DFT results

Crystal & Symmetry & Case & Functional & Remark & Result \\
\hline
K4CdCl6 & R-3c & -1.5% biaxial strain in the (0001) plane & MACE-MPA-0 (machine-learned potential) & - & elastic strain energy 1.424 meV atom⁻¹; half-trace of the in-plane stress tensor (compression negative) -0.511 GPa \\
hcp magnesium metal & - & +2% equibiaxial strain in (0001) & r2SCAN & doubtful: the k-mesh, or the interpolation on it, may be too coarse & elastic strain energy 4.761 meV atom⁻¹; half-trace of the in-plane stress tensor (compression negative) 1.773 GPa \\
CsTmS2 & R-3m & +1% biaxial strain in the (0001) plane & PBEsol & doubtful: the reference from which the result counts may be unsound & elastic strain energy -7.307 meV atom⁻¹ \\
Cd$_{3}$ZnS$_{2}$Te$_{2}$ & R3m, no. 160 & -0.5% equibiaxial strain in (0001) & r2SCAN & - & elastic strain energy 0.402 meV atom⁻¹; half-trace of the in-plane stress tensor (compression negative) -0.459 GPa \\
TlI-type tin(II) sulfide & - & -2% equibiaxial strain in (010) & optB88-vdW & - & elastic strain energy 7.759 meV atom⁻¹; half-trace of the in-plane stress tensor (compression negative) -2.483 GPa \\
Fe$_{2}$CoPt$_{2}$Ni$_{3}$ & Pmmm, no. 47 & -2.25% axial strain in the [100] direction & EAM (force field) & - & elastic strain energy 1.009 meV atom⁻¹; longitudinal stress in uniaxial tension (+) or compression (−) -1.090 GPa \\
6H-ZnS & P63mc & +3% uniaxial strain along [11-20], other dimensions held & SevenNet-l3i5 (machine-learned potential) & - & elastic strain energy 6.080 meV atom⁻¹; longitudinal stress in uniaxial tension (+) or compression (−) 3.136 GPa \\
Cu4P3S4 & P-1 & -2.4% biaxial strain in the (001) plane & MACE-MPA-0 (machine-learned potential) & - & elastic strain energy 4.225 meV atom⁻¹; half-trace of the in-plane stress tensor (compression negative) -1.540 GPa \\
Cd$_{5}$ZnS$_{3}$Se$_{3}$ & P3m1, no. 156 & -1.5% equibiaxial strain in (10$\bar{1}$0) & Stillinger-Weber (force field) & - & elastic strain energy 4.486 meV atom⁻¹; half-trace of the in-plane stress tensor (compression negative) -1.921 GPa \\
BaFeS$_{2}$O$_{8}$ & P$\bar{3}$m1, no. 164 & ε = +1.5% along [0001], all other strain components zero & PET-OMat-S (machine-learned potential) & - & elastic strain energy 0.732 meV atom⁻¹; longitudinal stress in uniaxial tension (+) or compression (−) 1.043 GPa \\
LiH4PCO3 & P21/c & +2.4% uniaxial strain along [010] & r2SCAN+D3(BJ) & - & elastic strain energy 0.516 meV atom⁻¹; longitudinal stress in uniaxial tension (+) or compression (−) 0.898 GPa \\
TeSe3O8 & Pm & +2% uniaxial strain along [010] & PET-OMAD-S+D3(BJ) (machine-learned potential) & - & elastic strain energy 2.078 meV atom⁻¹; longitudinal stress in uniaxial tension (+) or compression (−) 2.380 GPa \\
Hf3B2N & P-3m1 & -2.4% uniaxial strain along [0001] & PET-OMat-S (machine-learned potential) & - & elastic strain energy 5.402 meV atom⁻¹; longitudinal stress in uniaxial tension (+) or compression (−) -5.502 GPa \\
Fe$_{3}$Pd$_{5}$ & P4/mmm, no. 123 & -2.4% axial strain in the [100] direction & PET-OMat-S (machine-learned potential) & - & elastic strain energy 8.836 meV atom⁻¹; longitudinal stress in uniaxial tension (+) or compression (−) -6.936 GPa \\
MoIrCo$_{5}$Al & Amm2, no. 38 & -1% equibiaxial strain in (100) & GAM & - & elastic strain energy 4.733 meV atom⁻¹; half-trace of the in-plane stress tensor (compression negative) -5.429 GPa \\
YFeIrSi2 & I-4m2 & +2% biaxial strain in the (001) plane & MACE-MPA-0 (machine-learned potential) & - & elastic strain energy 10.20 meV atom⁻¹; half-trace of the in-plane stress tensor (compression negative) 4.969 GPa \\
Al5Ga3N8 & C222 & -0.75% uniaxial strain along [100] & PBEsol & - & elastic strain energy 0.779 meV atom⁻¹; longitudinal stress in uniaxial tension (+) or compression (−) -3.693 GPa \\
Ba2ScNbO6 & Amm2 & -4.5% biaxial strain in the (010) plane, other dimensions held & PET-OMat-S (machine-learned potential) & - & elastic strain energy 61.45 meV atom⁻¹; half-trace of the in-plane stress tensor (compression negative) -16.99 GPa \\
Ga$_{2}$TeS & P$\bar{3}$m1, no. 164 & -0.8% axial strain in the [1$\bar{1}$00] direction & BEEF-vdW & - & elastic strain energy 0.268 meV atom⁻¹; longitudinal stress in uniaxial tension (+) or compression (−) -0.506 GPa \\
NpH2 & Fm-3m & +0.8% biaxial strain in the (001) plane & MACE-MPA-0 (machine-learned potential) & not the ground state & elastic strain energy 0.210 meV atom⁻¹; half-trace of the in-plane stress tensor (compression negative) 0.353 GPa \\
RuAl$_{2}$ & Fddd, no. 70 & +2% equibiaxial strain in (001) & PBEsol & - & elastic strain energy 11.79 meV atom⁻¹; half-trace of the in-plane stress tensor (compression negative) 6.574 GPa \\
Ni$_{5}$Sn & Cmmm, no. 65 & under biaxial strain of +3% in the (001) plane, other dimensions fixed & PET-OMat-S (machine-learned potential) & - & elastic strain energy 23.41 meV atom⁻¹; half-trace of the in-plane stress tensor (compression negative) 9.533 GPa \\
LaFCl$_{2}$ & P6$_{3}$/mmc, no. 194 & under biaxial strain of +1.6% in the (0001) plane, other dimensions fixed & vdW-DF-C09 & doubtful: it relaxed to a cell whose proportions differ from the given one's by over 8% & elastic strain energy 6.596 meV atom⁻¹; half-trace of the in-plane stress tensor (compression negative) 2.744 GPa \\
Ba$_{2}$MnP$_{2}$O$_{8}$ & C2/m, no. 12 & +1.6% equibiaxial strain in (001) & CHGNet 0.3.0 (machine-learned potential) & - & elastic strain energy 2.759 meV atom⁻¹; half-trace of the in-plane stress tensor (compression negative) 1.601 GPa \\